When CoGaB in #51 is calculated with r2SCAN, the mass density is 6.90 g cm⁻³, the decomposition energy ΔE_d (compound minus competing phases) is 73 meV atom⁻¹, the E_coh is 4.72 eV per atom and the DOS(E_F) is 0.32 per eV per atom. We ran r2SCAN on Ru2O5 in Pbcm and found that its mass density is 6.31 g cm⁻³, its decomposition energy ΔE_d (compound minus competing phases) is 0 meV atom⁻¹, its E_coh is 4.86 eV per atom and its DOS(E_F) is 0.05 per eV per atom. We ran r2SCAN on Nb3N2 in P63/mcm and found that its mass density is 8.17 g cm⁻³, its decomposition energy ΔE_d (compound minus competing phases) is 221 meV atom⁻¹, its E_coh is 6.72 eV per atom and its DOS(E_F) is 0.73 per eV per atom. When BeP2S6 in I-42d is calculated with r2SCAN, the mass density is 2.31 g cm⁻³, the decomposition energy ΔE_d (compound minus competing phases) is 11 meV atom⁻¹ and the E_coh is 3.58 eV per atom. We ran r2SCAN on Cu5NiAl6Se12 in #25 and found that its mass density is 4.79 g cm⁻³, its decomposition energy ΔE_d (compound minus competing phases) is 31 meV atom⁻¹, its E_coh is 3.89 eV per atom and its DOS(E_F) is 0.03 per eV per atom. When V3Fe5Zn2 in R3m is calculated with r2SCAN, the mass density is 7.36 g cm⁻³, the decomposition energy ΔE_d (compound minus competing phases) is 103 meV atom⁻¹, the E_coh is 4.05 eV per atom and the DOS(E_F) is 0.72 per eV per atom. We ran r2SCAN+rVV10 on MgNi4S5 in #38 and found that its mass density is 4.62 g cm⁻³, its decomposition energy ΔE_d (compound minus competing phases) is 79 meV atom⁻¹, its E_coh is 4.35 eV per atom and its DOS(E_F) is 0.33 per eV per atom. When Na3Y2TiSe6 in #164 is calculated with r2SCAN, the mass density is 4.37 g cm⁻³, the decomposition energy ΔE_d (compound minus competing phases) is 26 meV atom⁻¹ and the E_coh is 4.38 eV per atom. When YBiCo2Se5 in #63 is calculated with r2SCAN+rVV10, the mass density is 6.62 g cm⁻³, the decomposition energy ΔE_d (compound minus competing phases) is 152 meV atom⁻¹ and the E_coh is 4.09 eV per atom. We ran r2SCAN on Sc3CoAs2 in #62 and found that its mass density is 5.27 g cm⁻³, its decomposition energy ΔE_d (compound minus competing phases) is 69 meV atom⁻¹, its E_coh is 4.85 eV per atom and its DOS(E_F) is 0.33 per eV per atom. When Fe2AlGe in #139 is calculated with r2SCAN, the mass density is 7.00 g cm⁻³, the decomposition energy ΔE_d (compound minus competing phases) is 193 meV atom⁻¹, the E_coh is 4.18 eV per atom and the DOS(E_F) is 0.57 per eV per atom. When HfVZn2 in #160 (non-spin-polarized) is calculated with r2SCAN, the mass density is 9.74 g cm⁻³, the E_coh is 3.66 eV per atom and the DOS(E_F) is 0.603 per eV per atom. We ran r2SCAN+U on Y4Co3IO14 in #166 and found that its mass density is 5.71 g cm⁻³ and its decomposition energy ΔE_d (compound minus competing phases) is 74 meV atom⁻¹. When LiCuMgCrO4 in #10 is calculated with r2SCAN+U, the mass density is 4.82 g cm⁻³ and the decomposition energy ΔE_d (compound minus competing phases) is 53 meV atom⁻¹. When Zn3In2N4 in C2221 is calculated with r2SCAN, the mass density is 6.60 g cm⁻³, the decomposition energy ΔE_d (compound minus competing phases) is 92 meV atom⁻¹, the E_coh is 3.12 eV per atom and the DOS(E_F) is 0.00 per eV per atom. We ran r2SCAN on zinc orthotitanate in #95 and found that its mass density is 5.34 g cm⁻³, its decomposition energy ΔE_d (compound minus competing phases) is 13 meV atom⁻¹ and its E_coh is 5.07 eV per atom. When Zn2TiO4 (spinel, Fd-3m) is measured, the density is 5.12 g/cm³. When MnRh2O5H in #187 is calculated with r2SCAN+rVV10, the mass density is 6.47 g cm⁻³ and the E_coh is 4.81 eV per atom. When LaW2N3 in #123 is calculated with r2SCAN, the mass density is 11.39 g cm⁻³, the decomposition energy ΔE_d (compound minus competing phases) is 15 meV atom⁻¹, the E_coh is 6.71 eV per atom and the DOS(E_F) is 0.23 per eV per atom. We ran r2SCAN on aluminum phosphate in #4 and found that its mass density is 2.47 g cm⁻³, its decomposition energy ΔE_d (compound minus competing phases) is 245 meV atom⁻¹ and its E_coh is 5.67 eV per atom. Measurements on AlPO4 (berlinite (trigonal), P3121) find a density of 2.62 g/cm³ (from lattice parameters). When Ga2TeF4 in #129 is calculated with r2SCAN+rVV10, the mass density is 4.53 g cm⁻³, the decomposition energy ΔE_d (compound minus competing phases) is 342 meV atom⁻¹ and the E_coh is 3.72 eV per atom. We ran r2SCAN+rVV10 on CuFe2O2F4 in #136 and found that its mass density is 4.85 g cm⁻³, its decomposition energy ΔE_d (compound minus competing phases) is 45 meV atom⁻¹ and its E_coh is 4.60 eV per atom. When Cr6Pt in P4/mmm is calculated with r2SCAN, the mass density is 8.96 g cm⁻³, the decomposition energy ΔE_d (compound minus competing phases) is 51 meV atom⁻¹, the E_coh is 3.89 eV per atom and the DOS(E_F) is 0.35 per eV per atom. When Bi2CdO6 in #58 is calculated with r2SCAN, the mass density is 8.33 g cm⁻³, the decomposition energy ΔE_d (compound minus competing phases) is 45 meV atom⁻¹, the E_coh is 3.50 eV per atom and the DOS(E_F) is 0.10 per eV per atom. When Ni2Pd5Se4 in #18 is calculated with r2SCAN, the mass density is 8.77 g cm⁻³, the E_coh is 3.85 eV per atom and the DOS(E_F) is 0.531 per eV per atom.